Simulation summary

a-SrTiO3, reaction Ti-O + H2O → Ti-OH + H-O of one molecule with one Ti-O bond, at one 1.76 Å bond picked for a low transition state, with the attacked Ti bonded to 5 O, and the leaving O to 1 Ti and 2 Sr at angles of 96° and 141° to the bond by PBE0-D3(BJ) on r2SCAN+rVV10 geometries (remark: barely checked against measurements; a learned potential made the glass; other bonds change too; probably about 0.2 eV too low, to judge by coupled cluster on molecules; the search is unsure in glasses with a metal; the attacked bond doesn't fully break) → transition-state energy (relative to the free gas and the empty glass) -0.41 eV
amorphous Si3N4 film surface with NH2 and NH site densities of 4.3 and 4.3 nm⁻², respectively, reaction RuO4 → RuO4* (in which the surface's Si-N bond parts) at a full inhibitor layer of CF3COOH (bound by CF3COOH + NH2* → C2O2F3* + NH3; 3.4 per nm²), 1.16 nm² cell by HSE06-D3(BJ)//r2SCAN+rVV10 (remark: not checked against measurements; from a constrained structure, not a true saddle; its edge-sharing tetrahedra may be unusually reactive; one patch of a glass that a learned potential made; the slab has a lower form) → transition-state energy (relative to the separated reactants) 2.52 eV, activation barrier (from the adsorbed state) 3.03 eV, shift of the transition-state energy by the inhibitor (inhibited less uninhibited surface, each at its best site) 1.97 eV